Calculations on α-phase Ga2O3 (R-3c) where Ta occupies 1.56% of the Ga sites, dopant density 6.5 × 10²⁰ cm⁻³ (periodic array of neutral dopants, at the undoped r2SCAN lattice, a competing form, site symmetry 3) with r²SCAN (remark: not checked against measurements) yield an energy relative to the preferred form with site symmetry 1 of 0.08 eV, an average bond length around Ta of 2.012 Å, a min. NN distance of Ta of 1.951 Å, a longest Ta nearest-neighbor bond length of 2.074 Å, a shift of Ta away from its nominal lattice site of 0.03 Å and a spin magnetic moment per dopant atom of 0.50 μ_B. With r²SCAN, we obtain for MgZnO2 (Pmc21) with W on 6.25% of the Zn sites (1.3×10²¹ cm⁻³) (ordered alloy, periodic array of neutral dopants, at the undoped r2SCAN lattice, third-lowest competing form, site symmetry m) (remark: not checked against measurements) an energy relative to the preferred form with site symmetry 1 of 0.36 eV, an average bond length around W of 2.032 Å, a min. NN distance of W of 1.906 Å, a longest W nearest-neighbor bond length of 2.077 Å, a shift of W away from its nominal lattice site of 0.36 Å and a spin magnetic moment per dopant atom of 2.89 μ_B.